First-principles data

[BLYP] Ni3CuAl2 (P4/mmm) (remark: doubtful: the average over energy may be far from the value at the Fermi level itself, and can even change the other way): average DOS within approximately ±0.4 eV of the Fermi level = 0.458 states/eV per atom
[r²SCAN] intermetallic Ru2Al3 (I4/mmm), As substitutional on Al (next to 6 Al and 8 Ru), 6.67% As doping: average DOS within approximately ±0.4 eV of the Fermi level = 0.216 states/eV per atom
[r²SCAN] NiAs-type aluminum phosphide (P63/mmc), Ni substitutional on Al, 1 out of 18: average DOS within approximately ±0.4 eV of the Fermi level = 0.182 states/eV per atom
[vdW-DF] intermetallic Mg5Zn2In (Fmmm): average DOS within approximately ±0.4 eV of the Fermi level = 0.383 states/eV per atom
[GGA-PBEsol] intermetallic Y3VPd12 (P4/mmm), neutral vacant Y site (site 2 of 2), 32-atom simulation cell: average DOS within approximately ±0.4 eV of the Fermi level = 0.738 states/eV per atom
[optB88-vdW] Pt5Zn6 (Immm), neutral Pt-on-Zn antisite (12-fold site), 33-atom cell: average DOS within approximately ±0.4 eV of the Fermi level = 0.282 states/eV per atom
[HSE] intermetallic La3Ni4Ga2 (C2/m): average DOS within approximately ±0.4 eV of the Fermi level = 0.586 states/eV per atom
[r2SCAN+rVV10] ScFe4Ga (F-43m), W substituting for Sc, 1 in 4: average DOS within approximately ±0.4 eV of the Fermi level = 0.770 states/eV per atom, spin polarization near the Fermi level = -24.13 %, net magnetic moment of the simulation cell (spin only) = 33.71 μB, maximum local spin moment = 2.509 μB
[PBEsol+SOC] intermetallic Sr2AgPdAu8 (P-6m2) (remark: doubtful): average DOS within approximately ±0.4 eV of the Fermi level = 0.316 states/eV per atom
[DFT-LDA] CoNi3Al4 (Cmmm): average DOS within approximately ±0.4 eV of the Fermi level = 0.523 states/eV per atom, spin polarization near the Fermi level = -0.53 %, maximum local spin moment = 0.144 μB
[optB88-vdW] intermetallic Zr2Ru3In (P4/mmm), neutral In-on-Ru antisite (next to 4 In, 6 Ru and 4 Zr), 24-atom simulation cell: average DOS within approximately ±0.4 eV of the Fermi level = 0.376 states/eV per atom
[GGA-PBEsol] nickel germanide (NiGe) (P213): average DOS within approximately ±0.4 eV of the Fermi level = 0.476 states/eV per atom
[r²SCAN] intermetallic Ir2ZnGa (Fm-3m), Ge substitutional on Ga, 1 out of 8: average DOS within approximately ±0.4 eV of the Fermi level = 0.244 states/eV per atom
[r²SCAN] CFe2SiU (Cmcm), Ge substitutional on Si, 25% Ge doping (remark: doubtful): average DOS within approximately ±0.4 eV of the Fermi level = 0.888 states/eV per atom, spin polarization near the Fermi level = 37.99 %, net magnetic moment of the simulation cell (spin only) = 2.583 μB, maximum local spin moment = 1.746 μB
[HSE] intermetallic CuAu3Li16 (I4/m): average DOS within approximately ±0.4 eV of the Fermi level = 0.308 states/eV per atom
[r2SCAN-L] Ba2AgAuAs2 (barium silver gold arsenide) (P-6m2), neutral vacant Au site, 24-atom simulation cell: average DOS within approximately ±0.4 eV of the Fermi level = 0.203 states/eV per atom
[r²SCAN] Sn6GaGe8C3 (P1), middle pair: average DOS within approximately ±0.4 eV of the Fermi level = 0.112 states/eV per atom
[r²SCAN] CGaTi2 MAX phase (P63/mmc), Ag substitutional on Ti, 1 out of 16: average DOS within approximately ±0.4 eV of the Fermi level = 0.460 states/eV per atom
[GGA-PBEsol] BaMn2Ge2 (barium manganese germanide) (I4/mmm), Cs substitutional on Ba, 1 out of 5: average DOS within approximately ±0.4 eV of the Fermi level = 0.609 states/eV per atom, spin polarization near the Fermi level = -38.23 %, net magnetic moment of the simulation cell (spin only) = 22.07 μB, maximum local spin moment = 2.334 μB
[HSE] Cu3Au-type Cu3Pt, Co substitutional on Pt, 1 out of 8: average DOS within approximately ±0.4 eV of the Fermi level = 0.242 states/eV per atom, spin polarization near the Fermi level = -2.98 %, maximum local spin moment = 2.004 μB
[BEEF-vdW] A15 chromium, substitutional Mg impurity (12-fold site), 12.5% Mg doping: average DOS within approximately ±0.4 eV of the Fermi level = 0.933 states/eV per atom
[r2SCAN+SOC] ZnAl (P4/mmm): average DOS within approximately ±0.4 eV of the Fermi level = 0.307 states/eV per atom
[HSEsol] intermetallic V2WRh (P4/mmm): average DOS within approximately ±0.4 eV of the Fermi level = 0.791 states/eV per atom
[GGA-PBEsol] intermetallic Ca2Pt4AgGa3 (P-4m2): average DOS within approximately ±0.4 eV of the Fermi level = 0.363 states/eV per atom